We ran r2SCAN+D4 on a neutral Zn vacancy (next to 1 Al and 1 Zn) in Sr3Zn3Al in P-1 (28-atom cell, from the pure elements) and found that its E_form is 0.8 eV.
When a neutral Al-on-As antisite (Al_{As}) (site 7 of 7) in monoclinic ordered In0.375Al0.625P0.125As0.875 in Cm (pure-element reservoirs, 48-atom supercell) is calculated with vdW-DF2 (remark: doubtful: it includes the strain energy of another functional's geometry), the E_form is 3.1 eV.
We ran DFT (PBEsol) on a neutral Nb vacancy defect (v_{Nb}) in tetragonal TaNb2W5 in I4/mmm (pure-element reservoirs, 32-atom supercell) and found that its E_form is 5.1 eV.
When a neutral O vacancy defect (v_{O}) in tetragonal Al2CO in P-4m2 (pure-element reservoirs, 32-atom supercell) is calculated with WC, the E_form is 6.2 eV.